Compound & System & Method & Remark & H$_{rel}$ (298 K, separated reactants as zero) [kJ mol⁻¹] \\
\hline
reactant complex of the gas-phase reaction Ta(N(CH3)2)5 + SiH3OH → Ta(N(CH3)2)4(OSiH3) + HN(CH3)2 & singlet; second reactant: a molecular model of a lone silanol, in its smallest model; surface modeled: silica & PW6B95-D3(BJ)//ωB97X-D3(BJ) & not checked against measurements & -29.9 \\
pre-reaction complex of the gas-phase ligand exchange NbHCl$_{4}$ + AlH$_{3}$ → NbH$_{2}$Cl$_{3}$ + AlH$_{2}$Cl & multiplicity: singlet & PBE0-D3(BJ)//ωB97X-D3(BJ) & not checked against measurements & -111.4 \\
the reactant complex of the gas-phase ligand exchange PtH3F3 + AlH3 → PtH4F2 + AlH2F & triplet & ωB97M-V//ωB97X-D3(BJ) & not checked against measurements; a species has a lower, rearranged form; strong spin-orbit coupling is left out & -580.3 \\
post-reaction complex for the gas-phase ligand metathesis RhCl3 + Ga(CH3)3 → Rh(CH3)Cl2 + Ga(CH3)2Cl & 2S+1 = 1 & PW6B95-D3(BJ)//ωB97X-D3(BJ) & not checked against measurements; a ground state's spin is unsure & -305.0 \\
an intermediate of the gas-phase oxidative addition Rh(EtCp)(CO) + CH4 → RhH(EtCp)(CH3)(CO) & singlet, with both the old and the new bonds & ωB97M-V//ωB97X-D3(BJ) & not checked against measurements & -46.2 \\
the reactant complex of the gas-phase ligand exchange YCp3 + Al(CH3)3 → Y(CH3)Cp2 + Al(CH3)2Cp & singlet & ωB97M-V//ωB97X-D3(BJ) & not checked against measurements & -43.7 \\
initial complex formed between Al(CH$_{3}$)$_{3}$ and CH$_{3}$CH$_{2}$OH in the gas phase before protolytic cleavage to Al(CH$_{3}$CH$_{2}$O)(CH$_{3}$)$_{2}$ and CH$_{4}$ & multiplicity: singlet & PBE0-D3(BJ)//ωB97X-D3(BJ) & not checked against measurements & -80.3 \\
intermediate of the gas-phase ligand exchange Ta((CH3)3CN)(N(CH3)2)3 + SiH2Cl2 → TaH((CH3)3CN)(N(CH3)2)2 + SiHCl2N(CH3)2 & singlet state, off-pathway, with both old and new bonds present & ωB97M-V//ωB97X-D3(BJ) & not checked against measurements & -33.3 \\
the reactant complex of the gas-phase oxidative addition RhCp(CO) + PH3 → RhH(PH2)Cp(CO) & singlet & PBE0-D3(BJ)//ωB97X-D3(BJ) & not checked against measurements & -203.5 \\
reactant complex of the gas-phase ligand exchange Ir(Me-amd)(CO)2 + AlH3 → IrH(CO)2 + AlH2(Me-amd) & singlet; Me-amd: N,N'-dimethylacetamidinate & PW6B95-D3(BJ)//ωB97X-D3(BJ) & not checked against measurements & -104.8 \\
reactant complex of the gas-phase abstraction Mo(PhEt)2 + CH3 → Mo(cyclo[C(CH2CH2)CHCHCHCHCH])(PhEt) + CH4 & doublet; PhEt: ethylbenzene & ωB97M-V//ωB97X-D3(BJ) & not checked against measurements & -5.6 \\
WBr5···(CH3)3CNH2 reactant complex on the gas-phase protonolysis pathway to W((CH3)3CNH)Br4 + HBr & 2S+1 = 2 & ωB97M-V//ωB97X-D3(BJ) & not checked against measurements; strong spin-orbit coupling is left out & -120.5 \\
encounter complex in the gas-phase protolytic reaction of TiI4 with CH3CH2OH yielding Ti(CH3CH2O)I3 and HI & 2S+1 = 1 & r2SCAN-D4//ωB97X-D3(BJ) & not checked against measurements & -40.6 \\
an intermediate of the gas-phase ligand exchange TaH(CH3)2Cl2 + BH3 → TaH2(CH3)Cl2 + BH2CH3 & singlet, with both the old and the new bonds & ωB97M-V//ωB97X-D3(BJ) & not checked against measurements & -147.7 \\
the reactant complex of the gas-phase protolysis Pt(CH3)2Cp(OH) + H2O → Pt(CH3)Cp(OH)2 + CH4 & singlet & r2SCAN-D4//ωB97X-D3(BJ) & not checked against measurements & -44.9 \\
pre-reaction complex of the gas-phase ligand exchange SiH(OCH$_{3}$)$_{3}$ + AlH$_{3}$ → SiH$_{2}$(OCH$_{3}$)$_{2}$ + AlH$_{2}$(CH$_{3}$O) & multiplicity: singlet & ωB97M-V//ωB97X-D3(BJ) & not checked against measurements & -94.2 \\
initial complex formed between Al(CH$_{3}$)$_{2}$Cl and PH$_{3}$ in the gas phase before protolytic cleavage to Al(CH$_{3}$)$_{2}$(PH$_{2}$) and HCl & multiplicity: singlet & PBE0-D3(BJ)//ωB97X-D3(BJ) & not checked against measurements & -55.9 \\
reactant complex of the gas-phase ligand exchange Ir(CH2CHCHCH2)Cp + Al(CH3)3 → Ir(CH2CHCHCH2)(CH3) + Al(CH3)2Cp & multiplicity: singlet & ωB97M-V//ωB97X-D3(BJ) & not checked against measurements & -58.2 \\
pre-reaction complex of the gas-phase ligand exchange InH$_{2}$Cl + AlH$_{3}$ → InH$_{3}$ + AlH$_{2}$Cl & multiplicity: singlet & r2SCAN-D4//ωB97X-D3(BJ) & not checked against measurements & -104.2 \\
the product complex of the gas-phase ligand exchange MoCl4 + GeH4 → MoHCl3 + GeH3Cl & triplet & r2SCAN-D4//ωB97X-D3(BJ) & not checked against measurements & 32.4 \\
product complex of the gas-phase abstraction TiCpCl3 + GeH3 → TiCpCl2 + GeH3Cl & calculated as a doublet & r2SCAN-D4//ωB97X-D3(BJ) & not checked against measurements & -59.7 \\
post-reaction complex for the gas-phase ligand metathesis Nb(CH$_{3}$)$_{3}$Cl$_{2}$ + Zn(C$_{2}$H$_{5}$)$_{2}$ → Nb(C$_{2}$H$_{5}$)(CH$_{3}$)$_{3}$Cl + Zn(C$_{2}$H$_{5}$)Cl & multiplicity: singlet & ωB97M-V//ωB97X-D3(BJ) & not checked against measurements & -38.2 \\
initial complex formed between Mo(OH)$_{2}$Cl$_{2}$ and H$_{2}$O in the gas phase before protolytic cleavage to Mo(OH)$_{3}$Cl and HCl & triplet spin state & ωB97M-V//ωB97X-D3(BJ) & not checked against measurements & -92.9 \\
precursor complex in the gas-phase ligand metathesis of RhCl3 with BBr3 giving RhBrCl2 and BBr2Cl & 2S+1 = 1 & PW6B95-D3(BJ)//ωB97X-D3(BJ) & not checked against measurements; a ground state's spin is unsure & -68.0 \\
post-reaction complex for the gas-phase ligand metathesis TaF$_{5}$ + GeH$_{4}$ → TaHF$_{4}$ + GeH$_{3}$F & multiplicity: singlet & r2SCAN-D4//ωB97X-D3(BJ) & not checked against measurements & 77.3 \\
intermediate species in the vapor-phase ligand exchange of CoCl$_{2}$ with AlI$_{3}$ producing CoClI and AlClI$_{2}$ & quartet, with both the old and the new bonds & PW6B95-D3(BJ)//ωB97X-D3(BJ) & not checked against measurements & -173.9 \\
post-reaction complex for the gas-phase silyl transfer Co(CH$_{2}$CHCH$_{2}$)(CO)$_{3}$ + Si$_{2}$Cl$_{6}$ → Co(SiCl$_{3}$)(CO)$_{3}$ + SiCl$_{3}$CH$_{2}$CHCH$_{2}$ & multiplicity: singlet & ωB97M-V//ωB97X-D3(BJ) & not checked against measurements & -112.8 \\
the reactant complex of the gas-phase ligand exchange Ta((CH3)3CN)(N(CH3)2)3 + Al(CH3)2Cl → Ta((CH3)3CN)(N(CH3)2)2Cl + Al(N(CH3)2)(CH3)2 & singlet & PW6B95-D3(BJ)//ωB97X-D3(BJ) & not checked against measurements & -155.5 \\
product complex of the gas-phase protolysis Rh(hfac)(CO)2 + HI → RhI(CO)2 + Hhfac & singlet; Hhfac: hexafluoroacetylacetone (enol), hfac: hexafluoroacetylacetonate & PBE0-D3(BJ)//ωB97X-D3(BJ) & not checked against measurements & -37.7 \\
the reactant complex of the gas-phase protolysis Nb(OH)Cl4 + H2O → Nb(OH)2Cl3 + HCl & singlet & PW6B95-D3(BJ)//ωB97X-D3(BJ) & not checked against measurements & -64.9 \\
the reactant complex of the gas-phase ligand exchange Pt(acac)2 + Al(CH3)2Cl → Pt(acac)Cl + Al(acac)(CH3)2 & singlet; acac: acetylacetonate & PBE0-D3(BJ)//ωB97X-D3(BJ) & not checked against measurements & -78.3 \\
reactant complex of the gas-phase ligand exchange SiH2Cl2 + Si(CH3)3(N(CH3)2) → SiHCl2N(CH3)2 + SiH(CH3)3 & multiplicity: singlet & r2SCAN-D4//ωB97X-D3(BJ) & not checked against measurements & -17.5 \\